Q: What does WC give for NaAlS$_2$ [#164]?
A: The C$_{33}$ is 115.3 GPa, the C$_{44}$ is 28.53 GPa, the VRH Poisson's ratio is 0.237, the polycrystalline P-wave velocity is 6.607 km/s, the aggregate shear-wave velocity V$_S$ is 3.881 km/s and the Debye temperature Θ$_D$ from the average sound velocity is 487.9 K.

Q: What does rVV10 give for ordered HfS$_{0.5}$Se$_{0.5}$Te [#156]?
A: The C$_{33}$ is 39.61 GPa, the C$_{44}$ is 10.54 GPa and the VRH Poisson's ratio is 0.246.